Simulation summary

Calculations on Te on As's site next to a vacancy of As in CuAu-I ordered InGaAs2 [P-4m2] (In and Ga in alternate (001) planes (the real alloy is mostly random), charge +2, atom: As with 2 Ga at 2.41 to 2.49 Å and 2 In at 2.64 to 2.67 Å, 4.0 Å from the defect) with r²SCAN ΔSCF (remark: such values missed their lab check; one k-point can split like atoms by about 0.3 eV) yield an As 3d core-level binding energy shift from the defect-free crystal of 0.55 eV, an initial-state term of ΔE_B(As 3d) (defective minus perfect crystal) of 0.56 eV and a final-state contribution to the As 3d core-level shift relative to the perfect crystal of -0.01 eV.

Calculations on Sn substituting for Ga complexed with Se substituting for As in zinc-blende GaAs (charge 0, atom: As with 3 Ga at 2.42 to 2.44 Å and 1 Sn at 2.68 Å, 2.7 Å from the defect) with PBEsol ΔSCF on r²SCAN geometries (remark: such values missed their lab check; one k-point can split like atoms by about 0.3 eV) yield an As 3d core-level binding energy shift from the defect-free crystal of -0.20 eV.

With PBEsol ΔSCF on HSE06 geometries, we obtain for an As atom (bonded to 1 Ga at 2.52 Å and 2 In at 2.59 to 2.63 Å; 2.7 Å from the defect's centre; 1.9 Å into the In0.5Ga0.5As from the interface) at a Ga dangling bond (backed by two As and one O) with Si in place of the Ga (charge 0; 0.2 Å into the In0.5Ga0.5As from the interface) in a stack of Al2O3 on cation-terminated In0.5Ga0.5As(001) (remark: atoms' shifts narrowly missed their lab check; one small model of the interface; the alloy is an ordered stand-in) an As 3d chemical shift relative to the same atom in the absence of the defect of -0.08 eV, an As 3d initial-state shift referenced to the same atom without the defect of 0.00 eV and a core-hole screening contribution to the As 3d shift with respect to the same atom in the absence of the defect of -0.08 eV.